Simulation summary

| compound | space group | functional | result |
|---|---|---|---|
| BaEr2ZnO5 | Pnma | r²SCAN | b-axis hole effective mass 0.58 mₑ; mh* (∥ a) 0.97 mₑ; hole effective mass along the c axis 12 mₑ |
| TaNb4C4 | I4/m | r²SCAN | bulk modulus B 262 GPa |
| Na3La9O3(BO3)8 | P-62m | HSE06 | calculated energy gap 5.69 eV |
| K3Mg2NiF9 | P-3m1 | r2SCAN+U | total magnetic moment per atom 0.00 μ_B/atom |